Simulation summary

| compound | space group | case | functional | remark | result |
|---|---|---|---|---|---|
| Bi₅InS₂Se₂Te₅ | #8 | - | rVV10 | - | formation energy from the elements -0.3 eV atom⁻¹ |
| Ru₄La₄SiGe₃ | #107 | - | r2SCAN | - | formation energy from the elements -0.8 eV atom⁻¹ |
| Ag₃Mg | #47 | - | optB88-vdW | doubtful: it includes the strain energy of another functional's geometry | formation energy from the elements -0.1 eV atom⁻¹ |
| MoKCs₂BrF₅ | #107 | - | PBEsol | - | formation energy from the elements -2.4 eV atom⁻¹ |
| quaternary Heusler SnNiCoMn | - | - | SCAN | - | average DOS within approximately ±0.2 eV of the Fermi level 0.233 states/eV per atom; ⟨vF⟩ 7.635 10⁵ m/s; near-EF spin polarization 35.83 %; largest on-site spin moment 3.833 Bohr magnetons |
| BSiAsN₄ | #146 | lattice fixed to that of BSiPN₄ | r2SCAN+rVV10 | - | calculated Eg (direct) 5.267 eV |
| Cu2FeI4 | I-42m | - | LDA+U | - | net magnetic moment μ 0.0 Bohr magnetons per atom |
| PdIn2 | I4/mcm | +0.8% biaxial strain in the (100) plane | optB88-vdW | - | average DOS within approximately ±0.2 eV of the Fermi level 0.382 states/eV per atom |
| TiSi₂C₃ | #156 | - | r2SCAN | - | volume 11 Å3/atom |
| ordered In₀.₂₅Al₀.₇₅P | #121 | - | PBEsol on HSE06 bands+SOC | - | spherically averaged electron mobility μn (300 K) 297.4 cm²/Vs; electron mobility in the ab plane at 300 K 261.4 cm²/Vs; μn (∥ c, T = 300 K) 369.3 cm²/Vs; direction-averaged hole drift mobility at 300 K 121.1 cm²/Vs; hole drift mobility μp (⊥ c, T = 300 K) 126.2 cm²/Vs; 300 K hole mobility along the crystallographic c axis 111.0 cm²/Vs |
| Cd2HgBe2Se5 | R3m | - | vdW-DF-cx | - | calculated band-gap energy 0.5 eV |
| Cu₂LuBaGe₂ | #164 | - | PBEsol | - | resistivity ρ at 300 K 44 micro-ohm cm |
| ordered Sn₀.₂₅Ge₀.₆₂₅Si₀.₁₂₅ | #156 | under uniaxial strain of +3% in the [0001] direction, other dimensions fixed | PBEsol | without LO-TO splitting | maximum zone-center phonon frequency (no LO-TO splitting) 344 cm-1 |
| Mg2HfO4 | Imma | - | SCAN0 | - | calculated band-gap energy 7.0 eV |
| CuRu₄Ta₃ | #47 | uniaxial [001] strain of +1.5% | MACE-MPA-0 (machine-learned potential) | - | strain energy Es 2.550 meV/atom; stress along the uniaxial loading direction (positive for tension) 3.571 GPa |
| Pt3Ni2In | P4/mmm | on the lattice of Pt3Ni2Au | PBEsol | - | average DOS within approximately ±0.2 eV of the Fermi level 1.086 states/eV per atom; near-EF spin polarization -50.57 %; largest on-site spin moment 0.642 Bohr magnetons |